Computed values

r2SCAN+rVV10 predicts that ILaO (No. 129) has a ρ of 5.94 g/cc and a cohesive energy (E_coh) of 5.95 eV atom⁻¹. r2SCAN meta-GGA gives EuH2Pd (No. 123) a ρ of 8.28 g/cc, a decomposition energy (negative if stable) of 28 meV per atom, a cohesive energy (E_coh) of 3.35 eV atom⁻¹ and a total DOS at the Fermi energy of 0.38 per eV per atom. r2SCAN meta-GGA predicts that Ba2LaTaAs5 (P21/m) has a ρ of 6.75 g/cc, a decomposition energy (negative if stable) of 39 meV per atom, a cohesive energy (E_coh) of 4.51 eV atom⁻¹ and a total DOS at the Fermi energy of 0.39 per eV per atom. DFT (PBE) predicts that Ag2BaIn2 (No. 139) has a ρ of 6.85 g/cc, a decomposition energy (negative if stable) of 13 meV per atom, a cohesive energy (E_coh) of 2.61 eV atom⁻¹ and a total DOS at the Fermi energy of 0.51 per eV per atom. r2SCAN meta-GGA predicts that CdFO2Sb (No. 11) has a ρ of 6.05 g/cc and a cohesive energy (E_coh) of 3.75 eV atom⁻¹. DFT (PBE) predicts that Ta2OsIrSi2 (P21/m) has a ρ of 14.79 g/cc, a decomposition energy (negative if stable) of 1 meV per atom, a cohesive energy (E_coh) of 7.54 eV atom⁻¹ and a total DOS at the Fermi energy of 0.61 per eV per atom. r2SCAN meta-GGA predicts that Pt6Rb7Sb4 (No. 166) has a ρ of 7.23 g/cc, a cohesive energy (E_coh) of 3.34 eV atom⁻¹ and a total DOS at the Fermi energy of 0.46 per eV per atom. r2SCAN meta-GGA predicts that B11Be3C2 (No. 8) has a ρ of 2.45 g/cc, a decomposition energy (negative if stable) of 84 meV per atom, a cohesive energy (E_coh) of 6.02 eV atom⁻¹ and a total DOS at the Fermi energy of 0.15 per eV per atom.